DFT results

Formula	Symmetry	Method	Result
LiLaTe2	R-3m	HSE06	computed band gap 1.7 eV
Br₅CaClCr	P1, No. 1	rVV10	bulk modulus 18 GPa
SSe₃Sn₂Zn₂	R3m, No. 160	evGW@r2SCAN	computed smallest direct gap 1.645 eV
ilmenite-type LiNbO3	R-3	r2SCAN	energy relative to the P4mm structure -52.84 meV/atom